DFT results

the reaction NiCp(NO)* → Ni(Cp)* + NO* on Ni-terminated δ-Ni2Si(100) (axes b < a < c) precovered with 5.7 CH3 per nm², 1.05 nm² cell
functional: rev-vdW-DF2
remark: the layer rearranges into a higher form than its reference, and a lower one may exist; DFT didn't follow the whole path
nickel-nitrogen distance in the activated complex (bond being broken): 2.51 Å
TS imaginary mode frequency with a frozen slab (absolute value): 94 cm^-1
transition-state net Bader charge of the adsorbate: -0.37 e
zero-point energy correction to the forward activation energy: -0.03 eV